PBE0-D3(BJ)//ωB97X-D3(BJ) predicts that the reactant complex of the gas-phase abstraction TiF4 + GeH3 → TiF3 + GeH3F (doublet) (remark: not checked against measurements) has a ΔH_298 with respect to the isolated reactants of -7.0 kJ mol⁻¹. PW6B95-D3(BJ)//ωB97X-D3(BJ) predicts that the product complex of the gas-phase abstraction Rh(EtCp)(chd) + F → Rh(cyclo[CH2CHCHCHCHCH])(EtCp) + HF (doublet; chd: 1,3-cyclohexadiene) (remark: not checked against measurements) has a ΔH_298 with respect to the isolated reactants of -256.9 kJ mol⁻¹.